Simulation summary

Within r²SCAN with semicore states, a Zn atom (bonded to 4 O at 1.92 to 2.05 Å) in amorphous In-Ga-Zn oxide (In:Ga:Zn = 1:1:4) (defect-free, quenched sample 2) (remark: such values missed their lab check; a learned potential made the glass) is found to have a quadrupole coupling C_Q of ⁶⁷Zn of -19.9 MHz.
Within RPBE-D3(0) on r²SCAN+rVV10 geometries, an individual Br atom on a suspended single-layer h-BN membrane with an isolated boron monovacancy (in the landing configuration) is found to have a size of the largest atomic moment that opposes the main one (in its PAW sphere) of 0.53 μB and a size of the largest atomic moment (in its PAW sphere) of 0.53 μB.